compound, space group, case, theory, remark, result
La3BO3N2 (100), Pnma, "O termination above O and O, from the bulk band edges", DFT (r2SCAN), -, ionization potential (IP) 4.48 eV
GdTi0.125Ga0.875O3, Pnma, random alloy, r2SCAN+U, -, formation energy from the elements -3.09 eV/atom
CrVO4-type InPO4, Cmcm, "N on O's site, site 8g at 0.24 0.47 0.25", r2SCAN with HSE06 band edges, -, acceptor ionization energy (-/0) 2.33 eV; transition level ε(-/0) measured down from the CBM 2.13 eV
α-quartz SiO2, -, complex of the copper interstitial and a carbon-for-silicon substitution, hybrid DFT (HSE06), C_Si–Cu_i can rearrange into a lower defect, "pair binding energy (Fermi level at the valence band maximum, positive if bound) -0.06 eV; pair binding energy (Fermi level in the middle of the gap, positive if bound) 0.26 eV; pair binding energy (neutral defects, positive if bound) 1.79 eV"
Sr6ScRu2O12 (001), C2/m, O termination above 2 O, DFT (r2SCAN), -, atom-projected moment m of the Ru atoms closest to the surface 1.31 μ_B
PaSiBr, R-3m, -, r2SCAN+rVV10, -, Pa-site μ_spin magnitude (incl. SOC) 0.68 μ_B; net spin moment μ_S from a spin-orbit calculation 0.90 μB per formula unit
Ag2Ta4O11, R-3c, interstitial Ag, DD-RSH-CAM, further charges may be stable, transition level ε(+/2+) measured from the VBM 0.98 eV; transition level ε(+/2+) measured down from the CBM 4.11 eV; transition level ε(-/+) measured from the VBM 4.68 eV; transition level ε(-/+) measured down from the CBM 0.42 eV
Na2PdP2O7, C2/c, self-trapped hole (STH), DFT (r2SCAN), -, stabilisation energy of the self-trapped state 0.60 eV; level position above the VBM 1.44 eV; energy cost of the lattice distortion 0.84 eV; barrier height for site-to-site hopping 0.18 eV
SrAg2V4O12, P4/nbm, -, DFT (r2SCAN), -, E above hull 0.0 meV atom⁻¹; energy of cohesion 5.51 eV/atom; volumetric mass density 4.20 g/cm3
AuSn (100), Pnma, Sn termination above Au, DFT (r2SCAN), -, Δz of surface Sn (positive away from the slab center) -0.07 Å
SrMg2As2, P-3m1, oxygen-for-arsenic substitution, r2SCAN+rVV10 with HSE06 band edges, -, transition level ε(0/+) measured from the VBM 1.49 eV; donor ionization energy (0/+) 0.46 eV
URh2Ge2, I4/mmm, "(001) surface, ending in U over Ge and, on the other side, ending in Ge over 2 Rh", DFT (r2SCAN), -, mean surface energy γ 1.36 J m⁻²; mean direction-averaged surface stress (tensile positive) 0.3 N/m
wurtzite AlN, P63mc, Be on Al's site next to Ge on Al's site, DFT (r2SCAN), -, "pair binding energy ((Be(Al)-Ge(Al))^{+} formed from Be(Al)^{0} + Ge(Al)^{+}, positive if bound) 0.10 eV; pair binding energy ((Be(Al)-Ge(Al))^{0} formed from Be(Al)^{-} + Ge(Al)^{+}, positive if bound) 0.65 eV; pair binding energy ((Be(Al)-Ge(Al))^{2-} formed from Be(Al)^{-} + Ge(Al)^{-}, positive if bound) -0.21 eV"
ZrNbSe4, C2/m, -, r2SCAN+rVV10, -, out-of-plane distance between a layer's outermost nuclei 3.25 Å; lattice strain on going from bulk to free-standing monolayer 0.0 %; repeat distance per layer in the bulk 6.22 Å; shortest interlayer contact 3.61 Å
CaMgSi2O6, C2/c, Mg vacancy, r2SCAN with HSE06 band edges, -, transition level ε(2-/-) measured from the VBM 3.09 eV; transition level ε(2-/-) measured down from the CBM 3.41 eV
Cs3AsS4, Pnma, arsenic vacancy defect, hybrid DFT (HSE06), -, transition level ε(2+/3+) measured from the VBM 0.03 eV; transition level ε(2+/3+) measured down from the CBM 3.44 eV; transition level ε(+/2+) measured from the VBM 0.05 eV; transition level ε(+/2+) measured down from the CBM 3.42 eV; transition level ε(-/+) measured from the VBM 2.48 eV; transition level ε(-/+) measured down from the CBM 0.99 eV
CrSb2S6, C2/m, -, r2SCAN+rVV10, -, cell volume per atom 21.8 Å^3/atom
KNH2 (111), P21/m, "H termination above N, from the bulk band edges", hybrid DFT (HSE06), -, EA 0.17 eV
V2MnRu, P4/mmm, "(001) surface, ending in half a plane of Ru over V", DFT (r2SCAN), -, Δz of surface Ru (positive away from the slab center) -0.33 Å
pyrite-type OsS2 (111), Pa-3, "3 S termination above S, from the bulk band edges", hybrid DFT (HSE06), -, ionization potential (IP) 6.74 eV
InZr3N2, P63/mmc, -, DFT (r2SCAN), -, formation energy from the elements -1.44 eV/atom
GaAlP2, R3m, magnesium-for-gallium substitution, DD-RSH-CAM, -, acceptor ionization energy (-/0) 0.07 eV; transition level ε(-/0) measured down from the CBM 2.30 eV
Cu6Sn5 (510), C2/c, CuSn3 termination above 2 Sn, DFT (r2SCAN), -, directionally averaged tensile surface stress 1.8 N/m
Rb2PtCl6, Fm-3m, neodymium-for-platinum substitution, r2SCAN+rVV10 with HSE06 band edges, 4f levels left out, acceptor ionization energy (-/0) 1.10 eV; transition level ε(-/0) measured down from the CBM 2.05 eV
BaZnTe2O7, Ama2, "nitrogen-for-oxygen substitution, site 4b at 0.25 0.48 0.97", hybrid DFT (HSE06), -, transition level ε(+/2+) measured from the VBM 0.68 eV; transition level ε(+/2+) measured down from the CBM 2.89 eV; transition level ε(0/+) measured from the VBM 1.59 eV; donor ionization energy (0/+) 1.98 eV; acceptor ionization energy (-/0) 1.74 eV; transition level ε(-/0) measured down from the CBM 1.84 eV
cubic ScF3, -, zirconium-for-scandium substitution, r2SCAN with HSE06 band edges, -, transition level ε(0/+) measured from the VBM 7.68 eV; donor ionization energy (0/+) 1.12 eV
K2NiF4-type Ca2GeO4 (001), -, O termination above Ca, DFT (r2SCAN), -, surface formation energy 0.99 J m⁻²
MgZnS2, Pmc21, "sulfur vacancy defect, site 2a at 0 0.17 0.39", r2SCAN with HSE06 band edges, -, transition level ε(0/2+) measured from the VBM 2.20 eV; transition level ε(0/2+) measured down from the CBM 1.68 eV; acceptor ionization energy (-/0) 3.40 eV; transition level ε(-/0) measured down from the CBM 0.49 eV; transition level ε(2-/-) measured from the VBM 3.75 eV; transition level ε(2-/-) measured down from the CBM 0.14 eV
C, Fd-3m, "Cu migration by the interstitial mechanism, diamond-cubic, charge +1", DFT (r2SCAN), "The lowest form's or the saddle's largest moves, in the smaller cell and then in HSE06, add up to over 0.8 Å, so HSE06's value is less sure", E_m (3D) 0.04 eV
Ba2Al2O5, Imma, interstitial O, hybrid DFT (HSE06), "further charges may be stable; The perfect crystal gains by a distortion that a defect or a carrier set off in another calculation, so it is probably unstable at 0 K, and these numbers are for the undistorted form", transition level ε(2-/-) measured from the VBM 1.13 eV; transition level ε(2-/-) measured down from the CBM 3.03 eV
Al2O3, -, "gallium interstitial migration, corundum, q = +1", RPA+ on HSE06's orbitals, this method missed its lab check, E_m (3D) 1.86 eV
rock-salt CaSe, Fm-3m, sodium-for-calcium substitution, hybrid DFT (HSE06), further charges may be stable, acceptor ionization energy (-/0) 0.08 eV; transition level ε(-/0) measured down from the CBM 2.89 eV